Compound	System	Method	Remark	Result
isolated Co atom on unsupported graphene with a 21.8° tilt GB made up of five- and seven-membered rings	-	HSE06+rVV10 on r2SCAN+rVV10 geometries	the same calculation in r2SCAN+rVV10 missed its lab check	adsorption energy at the most stable site, relative to the isolated atom (positive = bound) 0.74 eV; ETS (through-sheet penetration, free atom = 0) 4.09 eV; lowest-energy-site energy with respect to an adatom on the pristine monolayer -0.46 eV; energy relative to an adatom on the pristine sheet at the transition state for passing through 4.36 eV
wurtzite GaN with Be on 12.5% of the cation sites and Hf on 12.5% of the cation sites	stress-free, one quasi-random Ga36Be6Hf6N48 cell	HSE06 hybrid DFT	not checked against measurements	a-axis lattice constant 3.205 Å; c-axis lattice parameter 5.102 Å
Al–I bond cleavage in Al(N(CH3)2)3I* to give Al(N(CH3)2)3* and I* on the Al-terminated (110) surface of Al3Ta	-	optB88-vdW//rev-vdW-DF2	the same calculation in rev-vdW-DF2 missed its lab check	forward barrier Ea,fwd, referenced to the adsorbed reactant 0.60 eV
the gas-phase reaction SnCl3(NH2) → SnCl2(NH2) + Cl	-	a collision-limit estimate on r2SCAN-D4//PBE0-D3(BJ)	not checked against measurements	log10(k∞,max/s⁻¹) at 200 °C -20.6; log10(k∞,max/s⁻¹) at 300 °C -14.1; log10(k∞,max/s⁻¹) at 400 °C -9.5